Computed values

* Ti$_2$NbWCo$_8$ in Pmm2, +2% equibiaxial strain in (010), other strain components zero: DFT (PBEsol) mean distance to the nearest neighbour 2.460 Å, shortest distance from W to its first shell of neighbours 2.730 Å, longest distance from W to its first shell of neighbours 2.891 Å
* hafnium ditelluride, isolated sheet: DFT-LDA mean distance to the nearest neighbour 2.837 Å, height between the outermost atoms 3.543 Å, lattice constant a 3.839 Å, mean distance from the Hf site to its 6 nearest neighbours 2.837 Å
* niobium monocarbide in P$\bar{6}$m2, in the unit cell of NbN: DFT (PBEsol) mean distance to the nearest neighbour 2.212 Å, mean distance from the C site to its 6 nearest neighbours 2.212 Å
* ScPtSb in F$\bar{4}$3m, in the unit cell of ScNiSb: DFT (PBE) mean distance to the nearest neighbour 2.650 Å, mean distance from the Pt site to its 8 nearest neighbours 2.650 Å